Calculated properties

According to DFT (LDA), wurtzite CdS (#186) (+4.5% [11-20]/[0001] shear strain) has an electron band mass of 0.11 m₀. Experimentally, unstrained CdS (P63mc) has an electron mass of 0.21 m_e (average weighted mass).

At the DFT-PBE level, Pt3Cd3Ga2 (#25) (under uniaxial strain of +1.6% in the [001] direction) (remark: doubtful) shows a c of 4.942 Å.

At the LDA (VWN) level, SnMoS4 (P-6m2) (remark: doubtful: the gap is so narrow that the bands may be crossed or inverted) shows a theoretical band gap E_g of 0.06 eV.

According to DFT-PBE, hcp Fe (under uniaxial strain of +1.5% in the [11-20] direction) (remark: doubtful) has a min. optical phonon freq. at Γ (imag. as negative) of 231.8 cm⁻¹.